According to PET-MAD-S 1.6 (machine-learned potential), ordered CaSrSi0.5Ge0.5 [P-4m2] has a Hill-averaged shear modulus GH of 22.08 GPa, a polycrystalline Young's modulus (Hill) of 54.55 GPa, a C11 of 61.76 GPa, a C12 of 29.91 GPa, a C13 of 11.08 GPa and a C33 of 81.38 GPa. According to r2SCAN, ZnSiSbAs [I212121] has a Hill-averaged shear modulus GH of 40.79 GPa, a polycrystalline Young's modulus (Hill) of 101.3 GPa, a Poisson's ratio (Voigt–Reuss–Hill average) of 0.242, a longitudinal wave velocity of the polycrystalline aggregate of 4.918 km/s and a transverse acoustic velocity vT in polycrystalline form of 2.868 km/s.